{"formula": "tetragonal GeN4Sn2", "sg": "No. 122", "xc": "PBEsol", "remark": "doubtful: the cell and its end members may not have kept one structure", "ΔH_mix relative to Sn3N4 (I-43d) and Ge3N4 (I-43d) [meV per atom]": -5.830}